Simulation summary

Q: What does SevenNet-0 (machine-learned potential) give for Ti5Mo (space group P-3m1)?
A: The E_form is -0.14 eV per atom.

Q: What does SG4 give for Ti₄TaV₃C₄ (space group R3m)?
A: The E_form is -0.57 eV per atom.